First-principles data

According to DFT (r2SCAN), Mn2HF3 (space group P21/c) has a largest local moment of 4.23 μ_B, a net magnetization of 0.00 T and an energy by which FM order is favored over the best competing order of -66 meV per magnetic atom.
According to DFT (r2SCAN), Pb3BiNiNb3O13 (space group Pc, monoclinic) has a largest local moment of 1.64 μ_B, a net magnetization of 0.00 T and an energy by which FM order is favored over the best competing order of -4 meV per magnetic atom.
At the DFT (r2SCAN) level, Y6TaO12 (space group R-3, rhombohedral) shows a largest local moment of 0.16 μ_B, a net magnetization of 0.05 T, a magnitude of the spin polarisation P at the Fermi energy of 100 % and an energy by which FM order is favored over the best competing order of 15 meV per magnetic atom.
According to DFT (r2SCAN), manganese silicon nitride (space group Pna2_1, orthorhombic) has a largest local moment of 3.87 μ_B, a net magnetization of 0.00 T and an energy by which FM order is favored over the best competing order of -264 meV per magnetic atom.